Computed values

amorphous InGaZnO4 with a low mass density of 5.53 g cm⁻³, In atom (with a share of the trapped electrons; neighbours O at 2.18, 2.20, 2.22 and 2.25 Å; nearest metal In at 2.80 Å; 2.76 Å from the defect) at interstitial H (charge -1; as a hydroxyl; nearest metals Ga at 2.4 Å, In at 2.6 Å, In at 2.8 Å, Ga at 2.8 Å and In at 2.8 Å)
functional: r²SCAN ΔSCF
remark: not checked against measurements; a learned potential made the glass; the structure isn't a minimum in HSE06; metals trap two of the electrons, and in HSE06 such forms are almost never as stable as charge +1; includes a lasting rearrangement of the glass; without the cell's charged background, about 0.2 eV higher per unit of positive charge
In 3d core-level binding energy shift relative to the In average in the defect-free film: 0.05 eV